Calculations on RbPbF3 (R3c, no. 161) with DFT (r2SCAN) yield a theoretical Eg (direct) of 4.90 eV.
With DFT (r2SCAN), we obtain for LiTi2S4 (C2/m, no. 12) a cell volume per atom of 18.0 Å³/atom.